{"compound": "hexagonal La2O3", "space_group": "P-3m1", "system": "Mn on La's site, charge 0, spin 2, about C1 symmetry, nucleus: La with 7 O at 2.36 to 2.75 Å, 4.03 Å from the atom with the most spin, mean of 2 alike", "method": "DD-PBE0 on HSE06 geometries", "N↑ − N↓ in the atom's Voronoi cell [electrons]": 0.003}
{"compound": "bare TiN(100)", "system": "ordered monolayer of the carboxylic acid C19H38O2 (R-COOH → RCOO* + ½ H2, R = octadecyl), 3.74 molecules per nm², 1 per cell", "method": "BEEF-vdW on rev-vdW-DF2 geometries", "remark": "not checked against measurements", "grafting energy per molecule from the vapour onto the ungrafted surface (favourable when negative) [eV]": -3.37, "work function of the unfunctionalized surface [eV]": 3.15}
{"compound": "α-cristobalite SiO₂(101) with 4.9 Q³ silanols/nm²", "system": "O atom (in C12H21O5Ti; bonded to C and Ti; accepting an H bond from O; one of 2 alike) of the adsorbed product of the step O-Ti(C5Me5)(OMe)2* + O3 → O-Ti(OMe)2(C5Me5O3)* (earlier: Ti(C5Me5)(OMe)3 binds at O-H and loses OMe as MeOH), adsorption density 0.61 nm⁻²", "method": "HSE06 ΔSCF on r²SCAN+rVV10 geometries", "remark": "its lab check passed, but had no case like this; the product may have lower forms", "binding energy E_b of the oxygen 1s level with respect to the vacuum level of the surface without adsorbates (calibrated to one measured line) [eV]": 537.11, "O 1s chemical shift referenced to the substrate's own O 1s line [eV]": -0.84}
{"compound": "bixbyite In₂O₃", "system": "(Oᵢ–Si(In)) defect complex, charge +1, C1 symmetry, local vibrational mode: the 3rd highest of 5 found about its light atoms, mainly a stretch of O-Si", "method": "DFT-r2SCAN", "remark": "its lab check passed, but had no case like this", "isotopic shift Δν in the harmonic approximation (³⁰Si relative to ²⁸Si at the Si atom of the defect) [cm-1]": -8.4, "ν_harm(¹⁸O) − ν_harm(¹⁶O) for isotopic substitution of the defect O [cm-1]": -2.1, "¹⁶O → ¹⁸O isotope shift of the harmonic frequency for an O atom 1.72 Å from the defect Si atom [cm-1]": -13.3}
{"compound": "amorphous In-Ga-Zn-O (In:Ga:Zn = 1:4:1)", "system": "Ga atom (with a share of the trapped electrons; neighbours O at 1.86, 1.87 and 2.00 Å; nearest metal Ga at 2.47 Å; 1.52 Å from the defect) at an O vacancy (charge 0; the missing O was bonded to 3 Ga; nearest metals Ga at 1.5 Å, Ga at 1.7 Å, Ga at 2.5 Å, Ga at 3.3 Å and Ga at 3.5 Å)", "method": "DFT-r2SCAN", "remark": "such values missed their lab check; a learned potential made the glass", "⁷¹Ga C_Q [MHz]": 23.4, "η_Q": 0.56}
{"compound": "periclase (MgO)", "system": "Hg(Mg) defect, net magnetization 1 μB (q = +1), 0 μB (q = 0)", "method": "DFT-r2SCAN", "remark": "this method missed its lab check", "ε(+1/0) − E_v [eV]": 0.48, "E_c − ε(+1/0) [eV]": 5.21}
{"compound": "3C-SiC", "system": "Au(Si) defect, net magnetization 1 μB (q = +2), 2 μB (q = +1)", "method": "DFT-HSE06", "remark": "such values missed their lab check", "emission bandwidth at 0 K for electron capture by a center of charge +2 [eV]": 0.29}
{"compound": "a-Al₂O₃ on a-SiO₂", "system": "O atom (bonded to 3 Al at 1.78 to 1.92 Å; 2.7 Å from the defect's centre; 0.5 Å into the amorphous Al2O3 from the interface) at interstitial O (charge -2; 0.4 Å into the amorphous SiO2 from the interface) in a stack", "method": "DFT-HSE06", "remark": "one small model of the interface; includes a wider rearrangement of the stack; atoms move off their sites; a lower structure may be missing", "ground-state IAO charge of O [e]": -0.93}
{"compound": "wurtzite AlN co-doped with In (12.5% of cation sites) and Y (12.5% of cation sites)", "system": "zero stress, single Al₃₆In₆Y₆N₄₈ SQS, homogeneous polarization switching via the nonpolar h-BN-like phase", "method": "DFT-r2SCAN", "remark": "not checked against measurements", "ferroelectric switching barrier [meV per formula unit]": 263.5, "energy difference between the reversed and initial states at fixed dopant positions [meV per formula unit]": 1.0, "spontaneous polarization P_s (half the switched charge along c) [μC/cm2]": 120.7}
{"compound": "wurtzite AlN", "space_group": "P63mc", "system": "Ag on Al's site, charge 0, spin 1, about C1 symmetry, nucleus: Al with 4 N at 1.88 to 1.90 Å, 4.59 Å from the atom with the most spin", "method": "DD-PBE0 on HSE06 geometries", "remark": "the isotropic part lacks core polarization", "²⁷Al isotropic hyperfine coupling constant [MHz]": -7.37, "²⁷Al dipolar hyperfine coupling b (A_∥ = a_iso + 2b) [MHz]": 0.35}
{"compound": "insertion reaction IrH(PF₃)₄ + SiH₂ → Ir(SiH₃)(PF₃)₄ in the gas phase", "method": "ωB97X-D3(BJ)", "R_Ir–H (reacting bond in reactant 1) [Å]": 1.63, "Mayer bond order (MBO) of the reactive Ir–H bond in the first reactant": 0.72, "Hirshfeld atomic charge on iridium in reactant 1 [e]": -0.23}
{"compound": "Al(CH3)2Cp(ads) → Al(CH3)Cp(ads) + CH₃(ads) on RhAl(110) with mixed Al/Rh termination", "method": "optB88-vdW//rev-vdW-DF2", "remark": "the same calculation in rev-vdW-DF2 missed its lab check; an adsorbate's ring lies on the surface, and has nearly left its metal", "activation barrier relative to the adsorbed reactant [eV]": 0.19}
{"compound": "amorphous In-Ga-Zn-O (In:Ga:Zn = 10:1:1)", "system": "O atom (bonded to 1 In, 1 Ga and 1 Zn; to 2 In, 1 Ga and 1 Zn without the defect; 2.29 Å from the defect) at an O vacancy with one H 3.3 Å away (charge -1; as H on metal; the missing O was bonded to 2 Ga and 1 Zn; the metals nearest to the vacant site are Ga at 1.6 Å, In at 2.0 Å, Ga at 2.2 Å, Zn at 3.3 Å and In at 3.7 Å)", "method": "DFT-r2SCAN", "remark": "such values missed their lab check; a learned potential made the glass; it may ionize in a larger cell; metals trap two of the electrons, and in HSE06 such forms are almost never as stable as charge +1; includes a lasting rearrangement of the glass", "NQCC C_Q for ¹⁷O [MHz]": -5.87, "η_Q": 0.63}
{"compound": "reaction Pt(CH3)2(cod)(g) + 10 O2(g) → Pt(s) + 10 CO2(g) + 9 H2(g)", "system": "cod: 1,5-cyclooctadiene", "method": "rev-vdW-DF2", "remark": "this method missed its lab check, putting depositions too far uphill", "ZPE-uncorrected reaction energy (electronic energies only) [eV]": -38.59, "Δ_rG at 200 °C, p_i = 1 bar for every gas [eV]": -44.41, "Δ_rG at 300 °C, p_i = 1 bar for every gas [eV]": -45.34, "Δ_rG at 400 °C, p_i = 1 bar for every gas [eV]": -46.30}
{"compound": "ZB InP", "system": "interstitial Ca diffusion, path: the lowest for long-range travel, charge +2", "method": "DFT-PBEsol", "barrier height for migration [eV]": 1.30}
{"compound": "(11-20) 180° domain boundary of R3c LiNbO₃", "system": "Y-wall, c-plane biaxial strain -2%", "method": "LDA on r²SCAN+rVV10 geometries", "remark": "not checked against measurements", "domain wall formation energy per unit area [mJ/m²]": 136.9, "E_a for one-step motion of the whole domain wall, per unit area [mJ/m²]": 50.5}